Formula	Space group	Functional	Result
hexagonal ZrPd2Al	P63/mmc, No. 194	DFT (r2SCAN)	near-Fermi-level density of states (DOS, window half-width ≈ 0.2 eV) 0.610 states/eV per atom
CaI2	Pnma	DD-r²SCANH	calculated minimum direct band gap 5.703 eV